YGa3Al2 (10-10) surface in P-3m1, 3.9 Å thin film by HSE12 (remark: doubtful) → electronic density of states near the Fermi level (within about 0.2 eV) 0.295 states/eV per atom